We ran PET-OMAD-S (machine-learned potential) on BiInO₄ (P2/c, #13) (+1.5% biaxial strain in the (001) plane) (remark: without LO-TO splitting) and found that its highest phonon wavenumber at q = 0 (without LO–TO splitting) is 623 cm-1.